Simulation summary

Neutral V_Pd (11-fold site) in Pd7AgSe2 (space group #139) (pure-element reservoirs, 30-atom supercell) was studied in SG4 (remark: doubtful: it includes the strain energy of another functional's geometry), where its formation energy E_f equals 0.98 eV. Within CHGNet 0.3.0 (machine-learned potential), Zr8Zn7Cu (space group #139) (near pair) is found to have a binding energy Eb of the defect pair (negative for attraction) of -0.009 eV. BaCo2P2O8 (space group #148) was studied in r2SCAN+rVV10, where its highest spin moment of any atom equals 2.671 Bohr magnetons. Within r2SCAN+rVV10, Pb_P (site 1 of 2) in CaP (space group #189) (1 out of 18) (remark: doubtful) is found to have a total spin magnetic moment of the cell of 0.500 Bohr magnetons and a highest spin moment of any atom of 0.074 Bohr magnetons. Sr2Ni3(100) (space group #71) (film 6.3 angstroms in thickness) was studied in GGA-PBEsol, where its surface energy per unit area equals 0.98 J/m2. Within r2SCAN+D3(BJ)-ATM, In6P5As (space group #5) is found to have a hole effective mass (harmonic mean over directions) of 0.151 m0. Within HSE06, Be2SnSiSbAs3 (space group #1) is found to have an atomic volume of 21.7 Å^3/atom. PtPd3Au2(110) (space group #123) (film 11.9 angstroms in thickness) was studied in GGA-PBEsol, where its surface energy per unit area equals 1.74 J/m2. Cd_Al (8-fold site) in CoNi2Cu3Al6 (space group #65) (with 16.7% cadmium) was studied in AM05, where its density of states within about 0.4 eV of the Fermi energy equals 0.339 states/eV per atom, its total spin magnetic moment of the cell equals 0.000 Bohr magnetons and its highest spin moment of any atom equals 0.000 Bohr magnetons. Within HSE06, Sc2S3(100) (space group #70) (film 3.7 angstroms in thickness) is found to have an electron affinity of 3.77 eV. Zr5Ti3O4 (space group Cm) was studied in SevenNet-l3i5 (machine-learned potential), where its atomic volume equals 14.4 Å^3/atom. Within r²SCAN, Ge_Sb (next to 3 Ga and 1 In) in InGa3PSb3 (space group #1) (1 out of 12) is found to have a ΔE_sub of 0.55 eV. Within HSE06, As substituting for Si in LaPdSi (space group P63/mmc) (1 in 8) is found to have a density of states within about 0.4 eV of the Fermi energy of 0.529 states/eV per atom. CsRbH2Cl4(100) (space group #97) (film 3.6 angstroms in thickness) was studied in HSE06, where its computed lowest direct bandgap equals 6.450 eV. The (010) surface of Ca2Pt2GaSn3 (space group Cm) (10.9 Å film) was studied in r²SCAN, where its work function Φ equals 3.91 eV. Cd_Zn (site 2 of 2) in Zn3Sn2O7 (space group #36) (1 out of 12) was studied in HSE06, where its ΔE_sub equals 0.99 eV.